Calculated properties

## monoclinic SnGe2SeTe2 (Cm)
GGA-PBEsol results
shortest interatomic contact: 2.713 Å

## monoclinic Ru2Co3 (C2/m)
r²SCAN results
shortest interatomic contact: 2.547 Å